Simulation summary

TlAuPSe₂S (C2/m) | r²SCAN+rVV10 | hole mass (along b): 0.50 m_e | hole mass (at 18° from [101]): 0.78 m_e | hole mass (at 6° from [10−1]): 5.5 m_e
SnO2 (I4/m) | r2SCAN | hole mass (in the ab plane): 15 m_e | hole mass (along c): 12 m_e
RbLiSO₃·2H₂O (Cm) | r2SCAN | hole mass (along c): 1.8 m_e
CaCr2(P2O7)2 (P1) | r²SCAN+U | hole mass (at 3° from a): 2.5 m_e | hole mass (at 7° from c): 28 m_e
CsMoHP₂O₉ (P2₁/c) | r2SCAN | hole mass (along b): 4.0 m_e | hole mass (at 2° from c): 6.8 m_e
Cs₂LiAlP₂ (Ibam) | r²SCAN+rVV10 | hole mass (along a): 1.6 m_e | hole mass (along c): 1.9 m_e
C₅H₄ClNO₃S (P2₁/c) | r²SCAN+rVV10 | hole mass (at 2° from a): 10 m_e
ZnCrTi(PO₄)₃ (R3c) | r²SCAN+U | hole mass (in the ab plane): 6.8 m_e | hole mass (along c): 10 m_e